crystal  symmetry  system  method  Einstein wavenumber ν̃_E in the stiffest direction with the remaining atoms held fixed [cm-1]
4H-SiC  P63mc  F on C's site next to a vacancy of Si, 4H polytype, charge -2, C1 but nearly Cs symmetry, atom: the defect's F, with 1 Si as neighbours  PBEsol at r2SCAN's lattice  578